First-principles data

crystal; space group; case; functional; remark; result
amorphous Al2O3 with 7.2 OH/nm²; -; "reaction O-H* + MoOCl4 → O-MoOCl3* + HCl at a full inhibitor layer of ethanol (bound by EtOH + OH* → C2H5O* + H2O; 5.4 per nm²), 1.11 nm² surface unit cell"; HSE06-D3(BJ)//r²SCAN+rVV10; "not checked against measurements; an unconfirmed saddle; one patch of a glass that a learned potential made; the slab has a lower form"; "transition-state energy (relative to the separated reactants) -0.01 eV; activation barrier (from the adsorbed state) 0.52 eV; shift of the transition-state energy by the inhibitor (inhibited less uninhibited surface, each at its best site) 1.37 eV"
hafnium(IV) silicate; I4_1/amd, tetragonal; N_O–V_O complex, charge -1, atom: O with 1 Si at 1.64 Å and 2 Hf at 2.08 to 2.29 Å, 2.5 Å from the defect; HSE06 ΔSCF on r²SCAN geometries; such values missed their lab check; core-level O 1s binding-energy shift (relative to the perfect crystal) -0.69 eV